{"compound": "KAlTe2", "space_group": "C2/c", "method": "r²SCAN", "static dielectric constant": 7.9}